Simulation summary

PBEsol gives Hf3Sb in P63/mmc a mean density of states in a window of roughly ±0.2 eV centred on E_F of 1.204 states/eV per atom. PBEsol predicts that trigonal CoNiSbI(11-20) in No. 156 (3.9 Å film) has a mean density of states in a window of roughly ±0.2 eV centred on E_F of 0.950 states/eV per atom. r²SCAN gives orthorhombic TiNbO4(100) in No. 65 (9.9 Å film) a mean density of states in a window of roughly ±0.2 eV centred on E_F of 0.374 states/eV per atom. PBE gives a (100) film of TaTiSi2 (about 7 Å thick (on the ordered crystal's own axes)) a mean density of states in a window of roughly ±0.2 eV centred on E_F of 0.723 states/eV per atom. r²SCAN predicts that tetragonal RuNiAl2(110) in No. 123 (4.2 Å film) has a mean density of states in a window of roughly ±0.2 eV centred on E_F of 0.740 states/eV per atom. PBE gives the (100) surface of Ir3Rh in I4/mmm (3.8 Å film) a mean density of states in a window of roughly ±0.2 eV centred on E_F of 2.037 states/eV per atom. PBEsol gives orthorhombic FeCoB2(100) in No. 31 (4.5 Å film) a mean density of states in a window of roughly ±0.2 eV centred on E_F of 0.673 states/eV per atom, a spin polarization near E_F of -37.72 % and a largest single-site spin moment (m_max) of 1.801 μB. PBEsol predicts that Li2AgAl in F-43m has a mean density of states in a window of roughly ±0.2 eV centred on E_F of 0.320 states/eV per atom and an average Fermi velocity of 9.990 10⁵ m/s. PBE+rVV10L gives CrB-type calcium monosilicide(001) in No. 63 (9.7 Å film) (remark: doubtful) a mean density of states in a window of roughly ±0.2 eV centred on E_F of 0.248 states/eV per atom. r2SCAN+rVV10 predicts that cubic MnPtSb in No. 216 has a mean density of states in a window of roughly ±0.2 eV centred on E_F of 0.306 states/eV per atom, an average Fermi velocity of 8.078 10⁵ m/s, a spin polarization near E_F of 41.59 % and a largest single-site spin moment (m_max) of 4.129 μB. As measured, it has an ordered moment of 4.02 μB (half-Heusler, for Mn, spin moment only, XMCD sum rules). RPBE predicts that tetragonal NaAlSi(100) in No. 129 (12.3 Å film) has a mean density of states in a window of roughly ±0.2 eV centred on E_F of 0.079 states/eV per atom. PBEsol predicts that tetragonal Mn2CoNi in No. 123 (remark: doubtful) has a mean density of states in a window of roughly ±0.2 eV centred on E_F of 0.828 states/eV per atom. PW91 gives hcp platinum(11-20) in No. 194 (6.9 Å film) a mean density of states in a window of roughly ±0.2 eV centred on E_F of 1.693 states/eV per atom. RPBE gives rock-salt InN in Fm-3m (remark: doubtful) a mean density of states in a window of roughly ±0.2 eV centred on E_F of 0.026 states/eV per atom. PBEsol gives cubic FeCo3(111) in No. 221 (6.0 Å film) a mean density of states in a window of roughly ±0.2 eV centred on E_F of 0.939 states/eV per atom, a spin polarization near E_F of -66.35 % and a largest single-site spin moment (m_max) of 2.636 μB. PBE predicts that tetragonal TiAgAl2(110) in No. 123 (4.1 Å film) has a mean density of states in a window of roughly ±0.2 eV centred on E_F of 0.836 states/eV per atom. PW91 predicts that ZrN in P63/mmc has a mean density of states in a window of roughly ±0.2 eV centred on E_F of 0.254 states/eV per atom. LDA predicts that monoclinic Cu2Ni3Sn2(001) in No. 12 (14.5 Å film) has a mean density of states in a window of roughly ±0.2 eV centred on E_F of 0.654 states/eV per atom. WC gives the (100) surface plane of tetragonal Ni2B (dinickel boride) in No. 140 (9.8 Å film) a mean density of states in a window of roughly ±0.2 eV centred on E_F of 0.711 states/eV per atom. LDA gives trigonal PtTe2 (platinum ditelluride) in No. 164 a mean density of states in a window of roughly ±0.2 eV centred on E_F of 0.408 states/eV per atom. optB88-vdW predicts that orthorhombic VNbO4 in No. 44 (remark: doubtful) has a mean density of states in a window of roughly ±0.2 eV centred on E_F of 0.186 states/eV per atom and a spin polarization near E_F of 87.23 %. PBE gives CsCl-type CoFe(110) (8.0 Å film) a mean density of states in a window of roughly ±0.2 eV centred on E_F of 0.663 states/eV per atom, a spin polarization near E_F of -56.88 % and a largest single-site spin moment (m_max) of 2.899 μB. PBE gives monoclinic TiTaGe2Si2(100) in No. 5 (6.4 Å film) a mean density of states in a window of roughly ±0.2 eV centred on E_F of 0.532 states/eV per atom. PBEsol predicts that monoclinic ordered W0.5Mo0.5Si2(100) in No. 12 (7.8 Å film) has a mean density of states in a window of roughly ±0.2 eV centred on E_F of 0.562 states/eV per atom. PBEsol gives monoclinic MoP4 (molybdenum tetraphosphide) in No. 15 a mean density of states in a window of roughly ±0.2 eV centred on E_F of 0.086 states/eV per atom. PBE+D3(BJ) predicts that a two-dimensional (2D) nanosheet of trigonal Cu3Bi2 in No. 164 (1 layer) (remark: doubtful) has a mean density of states in a window of roughly ±0.2 eV centred on E_F of 0.345 states/eV per atom. PBE predicts that cubic AlFe2Si(110) in No. 225 (5.9 Å film) (remark: doubtful) has a mean density of states in a window of roughly ±0.2 eV centred on E_F of 1.394 states/eV per atom. r2SCAN+D3(BJ) gives orthorhombic HfTaNbC3 in No. 44 a mean density of states in a window of roughly ±0.2 eV centred on E_F of 0.277 states/eV per atom. PBE gives hexagonal ordered Hf0.5Zr0.5N in No. 187 a mean density of states in a window of roughly ±0.2 eV centred on E_F of 0.260 states/eV per atom. PBEsol predicts that rhombohedral ZnSnPAs(11-20) in No. 160 (6.2 Å film) (remark: doubtful) has a mean density of states in a window of roughly ±0.2 eV centred on E_F of 0.297 states/eV per atom. PBE predicts that the (11-20) surface of WC-type MoN in P-6m2 (4.3 Å film) has a mean density of states in a window of roughly ±0.2 eV centred on E_F of 0.746 states/eV per atom. PBEsol predicts that h-TiAl2(100) (9.8 Å film) has a mean density of states in a window of roughly ±0.2 eV centred on E_F of 0.667 states/eV per atom.